{"compound": "Cu2O5Tm2", "space_group": "#33", "method": "DFT-r2SCAN", "vibrational free energy (50 K) [meV/atom]": 58, "vibrational free energy (100 K) [meV/atom]": 56, "vibrational free energy (200 K) [meV/atom]": 45, "vibrational free energy (298 K) [meV/atom]": 26, "vibrational free energy (600 K) [meV/atom]": -70, "vibrational free energy (1000 K) [meV/atom]": -254}
{"compound": "Ba5Er8O21Zn4", "space_group": "#87", "method": "DFT-r2SCAN", "vibrational free energy (50 K) [meV/atom]": 51, "vibrational free energy (100 K) [meV/atom]": 48, "vibrational free energy (200 K) [meV/atom]": 36, "vibrational free energy (298 K) [meV/atom]": 14, "vibrational free energy (600 K) [meV/atom]": -91, "vibrational free energy (1000 K) [meV/atom]": -287}